We ran r2SCAN+rVV10 on C11H15N3O3S in P-1, triclinic and found that its average C Bader charge is 0.09 e, its average H Bader charge is 0.12 e, its average O Bader charge is -1.18 e, its average N Bader charge is -0.81 e and its average S Bader charge is 3.14 e.

We ran r²SCAN on Ir3TiLa2P4 in P-4m2, tetragonal and found that its ⟨ε_2^inter⟩ (800–2500 nm) is 29.

We ran r²SCAN on Mo12NiSi3 in Pmmm and found that its stiffness coefficient c44 is 117 GPa, its stiffness coefficient c55 is 117 GPa and its stiffness coefficient c66 is 116 GPa.

When Ni3MgLa2Sb4 in P-4m2, tetragonal is calculated with r²SCAN, the Re(ε) at 633 nm is 4.0 and the Im(ε) at 633 nm is 19.

When NiAuSn in Pnma is calculated with r²SCAN, the interband imaginary permittivity ε″ at 0.5 eV is 70, the interband imaginary permittivity ε″ at 0.75 eV is 42, the interband imaginary permittivity ε″ at 1 eV is 33, the interband imaginary permittivity ε″ at 1.25 eV is 23, the interband imaginary permittivity ε″ at 1.5 eV is 22 and the interband imaginary permittivity ε″ at 2 eV is 17.

When Lu2Co2Al in Immm is calculated with r²SCAN, the shortest Co–Co distance is 2.26 angstrom, the shortest Co–Al bond length is 2.52 angstrom and the shortest Lu–Co bond length is 2.84 angstrom.

When Zn4O9As2 in P21/c, monoclinic is calculated with r2SCAN + SOC, the spin-orbit-induced spin splitting in the valence band is 0.00 meV, the spin-splitting parameter α of the valence band is 0.00 eV Å, the spin-splitting energy ΔE (CB) is 0.00 meV and the conduction band spin splitting parameter α_c is 0.00 eV Å.

We ran r²SCAN on Al5Ni2Y in Immm, orthorhombic and found that its principal EFG component V_zz at the Y site is 8.55 ×10²¹ V/m², its Y quadrupolar asymmetry parameter η_Q is 0.06, its principal EFG component V_zz at the Ni site is 1.53 ×10²¹ V/m², its Ni quadrupolar asymmetry parameter η_Q is 0.16, its magnitude of C_Q(Ni) is 6.00 MHz and its highest Ni NQR frequency is 3.01 MHz.

When Zn4MgSc2Y in R-3m, rhombohedral is calculated with r²SCAN, the stiffness coefficient c11 is 126 GPa, the stiffness coefficient c12 is 36.9 GPa, the stiffness coefficient c13 is 51.8 GPa, the stiffness coefficient c33 is 101 GPa, the stiffness coefficient c44 is 36.2 GPa and the stiffness coefficient c14 is -18.0 GPa.

When Zr2TiNiIr2Al3 in Amm2 is calculated with r²SCAN, the interband imaginary permittivity ε″ at 0.5 eV is 31, the interband imaginary permittivity ε″ at 0.75 eV is 29, the interband imaginary permittivity ε″ at 1 eV is 43, the interband imaginary permittivity ε″ at 1.25 eV is 48, the interband imaginary permittivity ε″ at 1.5 eV is 35 and the interband imaginary permittivity ε″ at 2 eV is 23.

When W2YbLiO8 in P2/c, monoclinic is calculated with r²SCAN, the electron occupation of the 5d subshell per ytterbium atom is 1.1, the centre of gravity of the occupied Yb 5d states with respect to the top of the valence band is -3.33 eV, the electron occupation of the 4f subshell per ytterbium atom is 13, the centre of gravity of the occupied Yb 4f states with respect to the top of the valence band is -1.26 eV, the electron occupation of the 5d subshell per tungsten atom is 3.0 and the centre of gravity of the occupied W 5d states with respect to the top of the valence band is -4.17 eV.

We ran r²SCAN on Li11GeAs5 in Cm, monoclinic and found that its principal EFG component V_zz at the Ge site is -7.23 ×10²¹ V/m², its Ge quadrupolar asymmetry parameter η_Q is 0.78, its magnitude of C_Q(Ge) is 34.2 MHz and its highest Ge NQR frequency is 5.41 MHz.